amorphous SiO$_{2}$ with 4.1 OH/nm², band of the O-H stretch of hydrogen-bonded OH bonded to Si (the lower in wavenumber of 2 such; one mode per cell) at the reacting site before the step O-H* + SiH3(NiPr2) → O-SiH3* + HNiPr2, lateral cell size 1.5 nm²; GGA-PBEsol (remark: one small patch, and a learned potential made the glass); mean bond distance of the stretching bonds 0.993 Å
β-Si$_{3}$N$_{4}$(0001) covered with NH$_{2}$ (6.0 nm⁻²) and NH (6.0 nm⁻²), band of the symmetric N-H stretch of hydrogen-bonded NH2 bonded to Si (the higher in wavenumber of 2 such; 2 modes per cell) at the reacting site after the step N-MoF5* + NH3 → N-MoF4(NH2)* + HF (earlier: MoF6 binds at N-H and loses F as HF; one surface proton had also moved), lateral cell size 1.5 nm²; rev-vdW-DF2 (remark: the product may have lower forms); mean bond distance of the stretching bonds 1.020 Å
clean (2 × 1) Si(001) surface, band of the antisymmetric Si-Cl stretch of Cl bonded to Si (one mode per cell) at the reacting site after the step SiH2Cl2(g) → SiHCl2* + H* (at the two atoms of one dimer (bare Si and bare Si)), lateral cell size 2.4 nm²; rev-vdW-DF2 (remark: the product may have lower forms); mean bond distance of the stretching bonds 2.071 Å